Computed values

trigonal BiK3As6Se12 (P-3) | MS1 (remark: doubtful) | hole effective mass mh* harmonically averaged over directions 1.356 mₑ
hexagonal AlCo5 (P-62m), under biaxial strain of -2% in the (0001) plane | GGA-PBEsol | length of lattice vector a 4.208 angstrom | c 4.071 angstrom | ρ 8.556 g/cc | mean NN distance 2.420 angstrom | minimum distance from Al to its nearest neighbors 2.429 angstrom | longest Al–neighbour distance in the first coordination sphere 2.484 angstrom
trigonal InMoNbC (P-3m1) | HSEsol | density of states N(E) averaged over approximately EF ± 0.2 eV 0.402 states/eV per atom
orthorhombic Al5P2AsSb2 (Imm2) | PET-OMAD-S (machine-learned potential) | elastic Debye temperature θD 344.7 K
rhombohedral ZrLa2CaO6 (R3) | MACE-MPA-0+D3(BJ) (machine-learned potential) | ΔHf -3.58 eV atom⁻¹
TiMnCo4 (F-43m) | GGA-PBEsol | volume per atom 11.6 Å^3/atom
monoclinic CoPd8Fe2 (C2/m) | MACE-MPA-0 (machine-learned potential) | shear modulus (VRH average) 62.56 GPa | Hill-averaged Young's modulus 166.6 GPa | VRH Poisson's ratio 0.331 | longitudinal wave speed cL in a polycrystal 4.846 km/s | isotropic aggregate VS 2.435 km/s | elastic Debye temperature θD 332.5 K
tetragonal SnInSb (I4mm) | PET-OMat-S (machine-learned potential) | lowest optical phonon frequency at Γ (imaginary shown as negative) 51.29 cm⁻¹